DFT results

At the transition-state theory on rev-vdW-DF2//r2SCAN+rVV10 level, the reaction O-H* + Mo(NMe2)4 → O-Mo(NMe2)3* + HNMe2 (Mo(NMe2)4 = tetrakis(dimethylamido)molybdenum) at a full inhibitor layer of (dimethylamino)trimethylsilane (bound by SiMe3(NMe2) + H* → SiC3H9* + C2H7N; 2.7 per nm²), less one molecule per cell, on amorphous Al2O3 with 7.2×10¹⁴ OH/cm² (10 Pa gas pressure, 1.11 nm² cell) (remark: not checked against measurements; its electronic state is in doubt; one patch of a glass that a learned potential made; the slab has a lower form; with estimated vibrations) shows a log10 of the net rate per site in s⁻¹ at 150 °C, ignoring competing reactions of -10.6, a log10 of the net rate per site in s⁻¹ at 250 °C, ignoring competing reactions of -9.5 and a log10 of the net rate per site in s⁻¹ at 350 °C, ignoring competing reactions of -8.7.